Computed values

| crystal | symmetry | case | method | remark | result |
|---|---|---|---|---|---|
| Cd5Mg2Se7 | R3m | - | r2SCAN | - | m_h* (harmonic average over directions) 0.384 m_e |
| HfFeIr2Co2Ga2 | P-4m2 | - | mBEEF | - | electronic DOS in a window of about ±0.2 eV centered on the Fermi energy 0.390 states/eV per atom; spin polarization ratio near the Fermi energy 34.70 %; maximum site-projected spin moment 3.014 μB |
| HgBr3 | C2 | - | PET-OMat-S (machine-learned potential) | - | mean atomic volume 44.0 Å³/atom |
| Sr2Cu6Sn | C2/m | - | r2SCAN | - | crystallographic density D_x 6.717 g cm⁻³; mean nearest-neighbour (NN) spacing 2.617 Å; length of lattice vector a 9.678 Å; b-axis lattice constant 5.665 Å; c-axis length 6.260 Å; conventional unit cell angle β 103.4 ° |
| Ti3O | R32 | - | PBEsol+DMFT | - | largest screened d-shell local moment in the paramagnetic phase 0.131 μB; largest instantaneous d-shell magnetic moment 1.624 μB; effective mass enhancement 1.247 |
| IrRh6In | P4/mmm | ε_[001] = +1.5%, uniaxial | PBEsol | - | mean atomic volume 14.3 Å³/atom |
| CoCu2 | P-3m1 | - | PET-OMat-S (machine-learned potential) | - | mean atomic volume 11.5 Å³/atom |
| Cd6Cu | R-3 | at the lattice parameters of Ag6Cu | AM05 | - | electronic DOS in a window of about ±0.2 eV centered on the Fermi energy 0.296 states/eV per atom |
| Lu4NO3 | Pm-3m | - | HSE06 | - | electronic DOS in a window of about ±0.2 eV centered on the Fermi energy 0.228 states/eV per atom; Voigt–Reuss–Hill shear modulus 105.2 GPa; VRH Young's modulus 260.7 GPa; C11 362.0 GPa; C12 68.35 GPa; C44 84.00 GPa |
| H4Pb2CuO4Br2 | P4mm | at the lattice parameters of H4Pb2CuO4Cl2 | PBEsol+DMFT | - | largest screened d-shell local moment in the paramagnetic phase 0.867 μB; largest instantaneous d-shell magnetic moment 0.941 μB |
| Sr4Au3Sb | I4/mmm | - | r2SCAN+SOC | - | calculated energy band gap 0.00 eV |
| TiMo3N4 | P2/m | biaxial ε_∥ = +3%, (001) plane | PBEsol | - | mean atomic volume 10.1 Å³/atom |
| MgMo5Te8 | F-43m | - | B1WC | - | calculated energy band gap 0.82 eV |
| SrTlO6Br | P312 | - | MS2 | - | electron effective mass m* 0.45 m_e |
| HfNF | R-3m | - | PBEsol | - | m_h* (harmonic average over directions) 1.364 m_e; Voigt–Reuss–Hill shear modulus 66.43 GPa; VRH Young's modulus 178.6 GPa; C11 326.2 GPa; C12 165.7 GPa |
| Mn3FeZn2Al2 | Fmmm | - | PBEsol | - | longitudinal sound velocity v_l (polycrystalline) 6.061 km/s; speed of sound (shear waves, polycrystal) 3.418 km/s; θ_D^el 487.0 K |
| ReRu3Co2 | Amm2 | - | PBEsol | - | mean atomic volume 12.4 Å³/atom |
| ZnHfN2 | I4_1/amd | - | PET-MAD-S 1.6 (machine-learned potential) | - | Voigt–Reuss–Hill shear modulus 104.1 GPa; VRH Young's modulus 262.2 GPa; C11 411.1 GPa; C12 213.0 GPa; C13 125.5 GPa; C33 155.7 GPa |
| Li3N | P6/mmm | -2% biaxial strain in the (0001) plane | r2SCAN+D4 | without LO-TO splitting | maximum zone-center phonon frequency (no LO-TO splitting) 683 cm-1 |
| PuGa | I4/mmm | ε_[110] = +2.25%, uniaxial | PBEsol+SOC | - | electronic DOS in a window of about ±0.2 eV centered on the Fermi energy 2.205 states/eV per atom; maximum site-projected spin moment 4.825 μB; max. abs. orbital moment on a single atom 2.068 μB |
| Sr2FeTaO6 | P4/mmm | biaxial ε_∥ = +1%, (001) plane | LAK | - | electronic DOS in a window of about ±0.2 eV centered on the Fermi energy 0.092 states/eV per atom; spin polarization ratio near the Fermi energy -59.72 %; maximum site-projected spin moment 4.159 μB |
| TiNi5Cu2 | I4/mmm | +1.6% biaxial strain in the (001) plane | MACE-MPA-0 (machine-learned potential) | - | mean atomic volume 11.8 Å³/atom |
| Zr2Li3Ga | Fmmm | - | PBEsol | - | mean atomic volume 17.2 Å³/atom |
| YPd | Cmcm | at the lattice parameters of YCu | HSE06 | - | compression modulus 93 GPa |